DFT results

Crystal  Space group  System  Functional  Ionization energy [eV]
clinopyroxene Ge2NaO6Sc  -  (001)-oriented surface, 8.0 Å thick film  r2SCAN+D3(BJ)-ATM  6.12
Li-Sr-Bi compound Li4SrBi2  R-3m  (11-20)-oriented surface, 7.2 Å thick film  HSE06  4.24